Within SG4, hexagonal Lu₂In in P6₃/mmc is found to have a V/N of 25.4 Å³ per atom. Within GGA-PBEsol, Ag3PO4 in P-3m1 (+1% uniaxial strain along [11-20], other dimensions held) is found to have a lowest q = 0 optical phonon frequency ν_opt (minus sign if imaginary) of 39.48 cm-1. tetragonal V₂MoRh in P4/mmm was studied in GGA-PBEsol, where its c13 equals 205.8 GPa, its c33 equals 317.2 GPa, its c44 equals 93.46 GPa, its ν_VRH equals 0.337, its longitudinal acoustic velocity (polycrystalline average) equals 6.365 km/s and its transverse elastic wave velocity in the polycrystal equals 3.155 km/s. Within PET-OMat-S (machine-learned potential), tetragonal TiSiC₂ in P4̄m2 (under 3 GPa) is found to have a V/N of 11.8 Å³ per atom.